Ti3S4Te2 [P-3m1], -1.5% biaxial strain in the (0001) plane by HSE06+D3(BJ) -> theoretical band gap 0.00 eV
α-WO₃ [P4/nmm, No. 129], +1.5% shear, axes [001] and [100] by HSE06 -> theoretical band gap 1.72 eV; vs expt.: unstrained WO3 (phase not stated): band gap 2.8 eV (orthorhombic)
Sr₂CrTaO₆ [I4/m, No. 87] by evGW0@r²SCAN (remark: not the ground state) -> theoretical band gap 3.61 eV
KHg₄Bi₃ [P4/mmm, No. 123], (001) biaxial strain, ε∥ = -4.5%, ε⊥ = 0 by OFR2 -> theoretical band gap 0.00 eV
Ni₅Co₂Pt₄ [Cm, No. 8] by PBEsol -> theoretical band gap 0.00 eV
Sc₂Hf₂O₇ [Fd3̄m, No. 227] by LDA -> theoretical band gap 2.25 eV
Pb₄CdSe₃Te₂ [R3̄m, No. 166] by HSE06 -> theoretical band gap 0.99 eV
NaNbO3 [Pm-3m] by HSE06 -> theoretical band gap 3.01 eV; vs expt.: band gap 3.29 eV (cubic perovskite)
Np [P4/nmm, No. 129], (001) biaxial strain, ε∥ = +3%, ε⊥ = 0 by v2-sregTM -> theoretical band gap 0.00 eV; vs expt.: unstrained Np (β, P4/nmm): band gap 0 eV (metallic, no gap)
ordered Hf₀.₅Zr₁.₅SiC₃ [P3m1, No. 156] by ωB97X -> theoretical band gap 5.31 eV
C10H10Cl2CdN6O2 [P-1] by rVV10 (remark: doubtful: the cell isn't fully relaxed) -> theoretical band gap 2.42 eV
NbZr2SiC4 [P3m1] by LDA -> theoretical band gap 0.00 eV
Ca₂ZnSb₂ [C2/m, No. 12], (010) biaxial strain, ε∥ = +2%, ε⊥ = 0 by r²SCAN+SOC (remark: doubtful: the gap is so narrow that the bands may be crossed or inverted) -> theoretical band gap 0.13 eV
Ba₂BiH [P4/nmm, No. 129] by HSE06 -> theoretical band gap 1.16 eV
ordered Ge₀.₅Si₀.₅O₂ [Fdd2, No. 43], uniaxial strain ε = +3% along [001] by GLLB-SC -> theoretical band gap 7.69 eV
CaHF [Pmmn, No. 59] by evGW0@PBEsol -> theoretical band gap 5.48 eV
Li₂HfF₆ [P3̄1m, No. 162], at a pressure of 9 GPa by HISS+SOC -> theoretical band gap 11.14 eV
tetragonal TlS [I4/mcm, No. 140] by BLYP -> theoretical band gap 0.80 eV; vs expt.: band gap 0.9 eV
MgCdZn4O6 [P3] by r2SCAN -> theoretical band gap 1.36 eV
Co₂Pt₂NiAl [C2/m, No. 12], spin spiral with a rotation angle of 120° by vdW-DF2 -> theoretical band gap 0.00 eV
Kr [Fm-3m] by rVV10 -> theoretical band gap 6.76 eV; vs expt.: Kr (solid, Fm-3m): band gap 11.7 eV (20 K, optical absorption)
Ti5Pt4Au [P4/mmm] by HSE12s -> theoretical band gap 0.00 eV
Ag7Ga [Fmmm] by r2SCAN -> theoretical band gap 0.00 eV
ordered BaAu₂SnSe₀.₅S₂.₅Te [P1, No. 1] by M06-SX -> theoretical band gap 1.57 eV
TiVSn₂S₈ [P2/m, No. 10], (001) biaxial strain, ε∥ = +2%, ε⊥ = 0 by r²SCAN+D3(BJ) -> theoretical band gap 0.00 eV
CO [Pnma, No. 62], at a pressure of 2 GPa by rev-vdW-DF2 -> theoretical band gap 4.50 eV
Fe₂Al₉ [P2₁/c, No. 14] by HSE06 -> theoretical band gap 0.00 eV
SrMg2Ti2O7 [Cm], Cm order with 50% unlike pairs by DD-RSH-CAM -> theoretical band gap 3.78 eV
AlGaSSe₂ [Cm, No. 8], ordering with Cm symmetry, 71% of pairs unlike by HSE06 -> theoretical band gap 2.85 eV
C₆H₄ClNO [P2₁, No. 4], under biaxial strain of -2% in the (100) plane by mTASK -> theoretical band gap 1.34 eV
WAg₂Co [Cmcm, No. 63] by HSE06 -> theoretical band gap 0.00 eV
V2MoTe6 [C2/m], +1.5% uniaxial strain along [100] by HSE06+D3(BJ) -> theoretical band gap 0.00 eV